Calculated properties

[the Bethe-Salpeter equation (on r2SCAN's bands)] tetragonal KCsI2 (P4/mmm), gap: G0W0: binding energy of the lowest singlet exciton by the Bethe-Salpeter equation = 0.769 eV, height of the first bright exciton above the lowest singlet = 0.000 meV, separation of the lowest singlet from the first that isn't dark = 0.000 meV, total oscillator strength of the first bright exciton = 1.91 per nm³, best-polarised oscillator strength of the first bright exciton = 5.7 per nm³, height of the lowest singlet exciton above the lowest triplet = 163.2 meV
[r2SCAN meta-GGA] orthorhombic FeNi2O3 (Immm): bulk modulus = 204 GPa
[r2SCAN+rVV10] Ga5Al10Sb8As7 (C2): formation energy = -0.36 eV/atom
[HSE06 hybrid DFT] Gd2Y2O4TeF2 (I4/mmm): computed least direct gap = 2.43 eV, density = 6.72 g/cm³, energy above competing phases = 18 meV/atom
[rev-vdW-DF2] orthorhombic Cs4Ba3BiC4O12SeF3 (Pmm2): net magnetic moment = 0.00 μB/atom
[r2SCAN meta-GGA] rhombohedral Y2TeI2 (R-3m): contrast of the reflectance between polarisations at 555 nm = 29 points
[r2SCAN, of the electrons alone, at long wavelengths] tetragonal Pb3SbF9 (P4/nmm): birefringence = 0.032, refractive index = 1.766
[r2SCAN meta-GGA] Zn2BiSb3 (P21/c), (100) surface: ionization energy = 4.15 eV
[r2SCAN+rVV10] Zn2InPS2 (Cmc21): bulk modulus = 74 GPa
[r2SCAN meta-GGA] orthorhombic NbAc3O7 (Cmm2): shear modulus = 60 GPa, Young's modulus = 156 GPa
[r2SCAN meta-GGA] orthorhombic CuGe (Cmcm): density = 7.36 g/cm³, cohesive energy = 3.69 eV/atom, states at Fermi level = 0.297 per eV per atom
[r2SCAN meta-GGA] BaCaSn2Te2O12 (P-3): formation energy = -1.97 eV/atom